Relaxed structures from a DFT study of the aqueous cleavage of the P-F bond of [PH(O)2-F]⁻ by acid hydrolysis with H3O⁺; 3 further explicit waters

They can include metastable forms and fragments. Learned potentials proposed many of the starting structures.

The products' complex (1 F, 10 H, 6 O and 1 P atoms, singlet), relaxed in B3LYP-D4 in a continuum of water:
18
pbc="F F F"
O -1.57 -0.021 -1.63
P -0.339 0.903 -1.901
O -0.238 2.075 -0.962
F -0.699 2.195 1.4
O 0.966 0.043 -1.962
O 2.191 -0.469 0.21
O 0.162 -0.306 2.025
O -1.518 -1.626 0.341
H -0.53 1.323 -3.211
H 1.461 -0.17 -1.076
H -1.534 -0.677 -0.826
H -0.152 0.623 1.972
H 1.52 -0.457 0.939
H 2.556 -1.368 0.207
H 0.258 -0.51 2.968
H -0.516 2.136 0.401
H -1.103 -2.466 0.086
H -0.916 -1.229 1.02

The reactants' complex (1 F, 10 H, 6 O and 1 P atoms, singlet), relaxed in B3LYP-D4 in a continuum of water:
18
pbc="F F F"
O 1.411 0.012 0.761
P 0.32 0.662 1.644
O 0.229 2.128 1.518
F 0.709 0.264 3.127
O 1.31 -2.502 0.347
O -0.941 2.961 -0.881
O -1.318 -1.854 -0.764
O -0.821 0.513 -2.156
H -0.873 -0.035 1.486
H 1.977 -2.822 -0.284
H 1.411 -3.057 1.138
H 1.398 -1.01 0.627
H -0.562 2.76 0.003
H -1.855 3.234 -0.705
H -1.125 -1.002 -1.217
H -0.462 -2.133 -0.39
H -0.871 1.389 -1.7
H 0.062 0.492 -2.553
